Calculated properties

GW (G0W0@PBE) predicts that trigonal Al1 B5 N6 (space group P3m1) has a calculated E_g of 4.7 eV.
HSE06 predicts that rhombohedral Fe1 O3 Sb1 (space group R3c) (remark: not the ground state; doubtful) has a calculated E_g of 2.5 eV.